Calculated properties

| formula | functional | remark | atomic adsorption energy with respect to the isolated atom (negative means binding) [eV] |
|---|---|---|---|
| single Co atom adsorbed on the Cu(111) surface at 1/4 ML C coverage | RPBE | the same calculation in r2SCAN+rVV10 missed its lab check on metal adatoms; the adatom is metastable, as it's lower once it enters or rearranges the surface; functionals disagree on its spin; the added element's arrangement is assumed | -5.619 |